{"compound": "Mg3In12Bi", "space_group": "#123", "method": "r²SCAN", "Bi 6p PDOS per atom integrated over occupied states": 3.0, "centre of gravity of the occupied Bi 6p states with respect to the Fermi energy [eV]": -2.92}